Simulation summary

compound	symmetry	method	average volume per atom [Å^3/atom]
BiCsGe2O6	Pm	DFT (r2SCAN)	18
RbNaMg3Te4	P2	r2SCAN+rVV10	35